[LAK on r²SCAN geometries] amorphous In-Ga-Zn oxide (In:Ga:Zn = 1:1:2), H atom (of a hydroxyl; nearest O at 0.989 and 1.80 Å; its O has Zn at 2.10 Å (which has 4 O), Zn at 2.13 Å (4 O), In at 2.19 Å (5 O)) at interstitial H (charge -1; as a hydroxyl; nearest metals Zn at 2.5 Å, Zn at 2.6 Å, Ga at 2.7 Å, In at 2.9 Å and Zn at 3.0 Å) (remark: such values missed their lab check, which had only other elements; a learned potential made the glass; metals trap two of the electrons, and in HSE06 such forms are almost never as stable as charge +1; includes a lasting rearrangement of the glass): nuclear quadrupole coupling constant C_Q of ²H = 0.225 MHz, quadrupolar asymmetry = 0.02
[r2SCAN] a-InGaZnO (In:Ga:Zn = 1:3:2), H atom (neighbours Zn at 1.83 Å (which has 4 O), In at 1.97 Å (5 O); nearest O at 2.42 and 2.52 Å) at interstitial H (charge -1; as H on metal; nearest metals Zn at 1.8 Å, In at 2.0 Å, Zn at 2.6 Å, Ga at 2.8 Å and Ga at 2.9 Å) (remark: such values missed their lab check, which had only other elements; a learned potential made the glass; usually not the lowest form at this charge): nuclear quadrupole coupling constant C_Q of ²H = -0.025 MHz, quadrupolar asymmetry = 0.80
[r2SCAN] amorphous InZnO_x (In/Zn = 1/3), H atom (of a hydroxyl; nearest O at 1.019 and 1.56 Å; its O has Zn at 2.06 Å (which has 4 O), In at 2.16 Å (5 O), In at 2.30 Å (6 O)) at interstitial H (charge +1; as a hydroxyl; nearest metals Zn at 2.3 Å, Zn at 2.4 Å, In at 2.6 Å, In at 2.8 Å and In at 2.9 Å) (remark: such values missed their lab check, which had only other elements; a learned potential made the glass): nuclear quadrupole coupling constant C_Q of ²H = 0.151 MHz, quadrupolar asymmetry = 0.08
[LAK on r²SCAN geometries] a-InGaZnO (In:Ga:Zn = 2:3:1), H atom (neighbours Ga at 1.65 Å (which has 3 O), In at 2.07 Å (5 O); nearest O at 2.63 and 2.67 Å) at an O vacancy holding one H (charge +1; as H on metal; the missing O was bonded to 1 In, 2 Ga and 1 Zn; nearest metals Ga at 1.8 Å, Zn at 2.2 Å, In at 2.4 Å, Ga at 3.1 Å and Zn at 3.5 Å) (remark: such values missed their lab check, which had only other elements; a learned potential made the glass; includes a lasting rearrangement of the glass): nuclear quadrupole coupling constant C_Q of ²H = 0.079 MHz, quadrupolar asymmetry = 0.06
[HSE06 on r²SCAN geometries] amorphous InZnO_x (In/Zn = 5/1), H atom (of a hydroxyl; nearest O at 1.009 and 1.53 Å; its O has Zn at 2.17 Å (which has 4 O), In at 2.20 Å (5 O), In at 2.34 Å (3 O)) at interstitial H (charge -1; as a hydroxyl; nearest metals Zn at 2.2 Å, In at 2.4 Å, In at 2.5 Å, In at 2.7 Å and In at 3.1 Å) (remark: such values missed their lab check, which had only other elements; a learned potential made the glass; the structure isn't a minimum in HSE06; it may ionize in a larger cell; metals trap two of the electrons, and in HSE06 such forms are almost never as stable as charge +1; includes a lasting rearrangement of the glass): nuclear quadrupole coupling constant C_Q of ²H = 0.171 MHz, quadrupolar asymmetry = 0.02
[HSE06 on r²SCAN geometries] amorphous InGaO_x (In/Ga = 1/2), H atom (neighbours In at 1.81 Å (which has 5 O), Ga at 1.89 Å (4 O); nearest O at 2.46 and 2.49 Å) at interstitial H (charge -1; as H on metal; nearest metals In at 1.8 Å, Ga at 1.9 Å, Ga at 2.6 Å, In at 2.7 Å and Ga at 3.2 Å) (remark: such values missed their lab check, which had only other elements; a learned potential made the glass; usually not the lowest form at this charge): nuclear quadrupole coupling constant C_Q of ²H = 0.053 MHz, quadrupolar asymmetry = 0.51
[r2SCAN] amorphous InGaO_x (In/Ga = 1/1), H atom (of a hydroxyl; nearest O at 1.014 and 1.57 Å; its O has Ga at 1.87 Å (which has 4 O), Ga at 1.88 Å (4 O)) at interstitial H (charge +1; as a hydroxyl; nearest metals Ga at 2.3 Å, Ga at 2.4 Å, Ga at 2.7 Å, Ga at 2.8 Å and In at 2.9 Å) (remark: such values missed their lab check, which had only other elements; a learned potential made the glass): nuclear quadrupole coupling constant C_Q of ²H = 0.162 MHz, quadrupolar asymmetry = 0.18
[r2SCAN] amorphous In-Ga oxide (In:Ga = 2:1), H atom (of a hydroxyl; nearest O at 1.011 and 1.57 Å; its O has Ga at 1.93 Å (which has 6 O), In at 2.08 Å (5 O)) at an O vacancy holding two H (charge +2; as one H on metal and a hydroxyl; the missing O was bonded to 2 In and 2 Ga; nearest metals Ga at 1.8 Å, Ga at 1.9 Å, In at 2.7 Å, In at 3.2 Å and Ga at 3.5 Å) (remark: such values missed their lab check, which had only other elements; a learned potential made the glass; includes a lasting rearrangement of the glass): nuclear quadrupole coupling constant C_Q of ²H = 0.165 MHz, quadrupolar asymmetry = 0.09